{"compound": "otherwise H-covered AlN(0001)-2×2 with N adatoms", "system": "reaction NH2* + H* → NH3(g) (recombinative desorption) at an adatom and the nearest rest atom (N-H and Al-NH2), 1.00 nm² cell", "method": "transition-state theory on rev-vdW-DF2//r2SCAN+rVV10", "remark": "r2SCAN+rVV10 missed its lab check on barriers; the products lie above the transition state", "log₁₀ k at 1100 °C (barrier crossing, k in s⁻¹)": 5.6, "log₁₀ k at 1350 °C (barrier crossing, k in s⁻¹)": 6.6, "log₁₀ k at 1600 °C (barrier crossing, k in s⁻¹)": 7.4}
{"compound": "interstitial H near the interface of Si₃N₄ on the polar faces of Al₀.₂₅Ga₀.₇₅N", "system": "3.6 Å into the Al0.25Ga0.75N from interface 1, the metal face, (0001), of Al0.25Ga0.75N against Si3N4, bonded to 1 N at charge +1, bonded to 1 Al + 2 Ga at charge -1", "method": "DFT-HSE06", "remark": "one site in one model; a metastable level; the H stays a proton, with its electrons on the stack's own atoms; this method missed its lab check; includes rebonding", "defect transition level above the valence band of Al₀.₂₅Ga₀.₇₅N for charge 0 → +1, without lattice relaxation after the transition [eV]": 2.40, "E(q = +1, geometry of q = 0) − E(q = +1, relaxed geometry) [eV]": 1.03, "configuration-coordinate difference ΔQ between the +1 and 0 charge states [amu^½ Å]": 2.6}
{"compound": "amorphous InGaZnO₄ generated with a cooling rate of 270 K/ps", "system": "Zn atom (bonded to 5 O; to 4 O without the defect; 3.70 Å from the defect) at an O vacancy (charge +2; the missing O was bonded to 1 In, 1 Ga and 2 Zn; nearest metals Zn at 1.6 Å, In at 2.3 Å, Zn at 2.3 Å, Ga at 2.7 Å and In at 3.4 Å)", "method": "LAK on r2SCAN geometries", "remark": "such values missed their lab check; a learned potential made the glass", "⁶⁷Zn quadrupolar coupling constant C_Q [MHz]": -34.1}
{"compound": "vapor-phase abstraction reaction of RhCl(PF₃)₂ with hydrogen atoms producing Rh(PF₃)₂ and HCl", "method": "PBE0-D3(BJ)//ωB97X-D3(BJ)", "remark": "the same calculation in ωB97M-V missed its lab check on transition metals' reaction enthalpies", "molar reaction enthalpy Δ_rH at T = 298 K [kJ/mol]": -69.5}
{"compound": "Σ33 (225)[1-10] symmetric tilt grain boundary in diamond-cubic Si", "method": "DFT-r2SCAN", "nearest-neighbour Si–Si distance [Å]": 2.29}
{"compound": "fifth transition state in the aqueous cleavage of the Si-N bond of Si(NH2)2F-NHSiH3 (a cluster model of silicon nitride) by HF with acetic acid", "system": "3 further explicit waters, etchant at 1 mol/L, its parts already together, associative path; at this point: H transfer", "method": "ωB97M-V/SMD//B3LYP-D4", "Si(central)–N(leaving) Wiberg index": 0.56, "IAO atomic charge at the Si centre [e]": 1.84, "IAO charge on the leaving N [e]": -1.10}
{"compound": "SiHOC(CF₃)(CHC(CF₃)(O))/Cu(111)", "method": "optB88-vdW//rev-vdW-DF2", "remark": "the same calculation in rev-vdW-DF2 missed its lab check", "formation energy w.r.t. H₂O(g), CH₄(g), SiH₄(g), HF(g) and H₂(g) [eV]": 8.56}
{"compound": "adsorbed CCC on Si-terminated TaSi₂(101̄2)", "method": "rev-vdW-DF2", "remark": "the surface itself rearranges", "minimum adsorbate–surface C–Si distance [Å]": 1.89, "minimum adsorbate–surface C–Ta distance [Å]": 2.25, "longest intra-adsorbate C-C bond length [Å]": 1.36}